Computed values

| crystal | space group | system | method | remark | top optical phonon [cm⁻¹] | lab value |
|---|---|---|---|---|---|---|
| copper indium gallium oxide (Cu₂InGaO₄) | P3̄m1, No. 164 | - | MACE-MPA-0 (machine-learned potential) | without LO-TO splitting | 658 | - |
| cubic ReO₃ | - | biaxially strained by +1.5% in the (110) plane | PBEsol | without LO-TO splitting | 716 | - |
| hafnium oxide (HfO₂) | P4₂/nmc, No. 137 | - | PBE | without LO-TO splitting | 651 | HfO2 (monoclinic, P21/c): highest zone-centre phonon = 774 cm⁻¹ (highest Raman-active mode, Raman spectroscopy) |
| zirconium silver zinc carbide (ZrAgZnC₂) | I4̄m2, No. 119 | at p = 3 GPa | MACE-MPA-0 (machine-learned potential) | without LO-TO splitting | 520 | - |